| compound | space group | system | functional | remark | lowest resonant phonon-scattering frequency, sharp or broad, from the scattering phase shifts [THz] |
|---|---|---|---|---|---|
| zinc-blende AsGa | No. 216 | interstitial P, defect charge of -1 | PBEsol (partly with r2SCAN force constants) + T-matrix | not checked against measurements; the defect's scattering is probably a little low; a charged defect's resonance can depend on the cell's size; from a small supercell, whose images affect the defect strongly | 1.5 |
| wurtzite AlN | No. 186 | interstitial Pt, uncharged | r2SCAN + T-matrix | not checked against measurements | 1.7 |
| 4H-CSi | - | Te substitutional on C, 4H, C(k) site, neutral charge state | PBEsol (partly with r2SCAN force constants) + T-matrix | not checked against measurements; from a small supercell, whose images affect the defect strongly | 2.8 |
| diamond (C) | - | substitutional Ir, defect charge of -1 | PBEsol (partly with r2SCAN force constants) + T-matrix | not checked against measurements; from a small supercell, whose images affect the defect strongly; the force constants are rough | 4.6 |
| diamond cubic Si | - | interstitial Al, charge state +2, 1 unpaired electron | HSE06 (partly with r2SCAN force constants) + T-matrix | not checked against measurements; leaves out scattering by the defect's spin or reorientation | 7.0 |
| rhombohedral GaInO<sub>4</sub>Zn | No. 160 | Cr substitutional on Zn, ordered model, q = +2, spin moment 2 μ<sub>B</sub> | PBEsol (partly with r2SCAN force constants) + T-matrix | not checked against measurements; the defect's scattering is probably a little low; a charged defect's resonance can depend on the cell's size; leaves out scattering by the defect's spin or reorientation; the real, disordered material conducts heat much less well | 2.4 |
| α-Al2O3 | R-3c | interstitial As, charge +3 | r2SCAN + T-matrix | not checked against measurements; the defect's scattering is probably a little low; a charged defect's resonance can depend on the cell's size | 5.2 |